Simulation summary

compound	space group	theory	magnetic moment [μB per atom]
EuCN2	Pnma	DFT-r2SCAN	1.75
Ga2PtTi	Cmcm	DFT-r2SCAN	0.12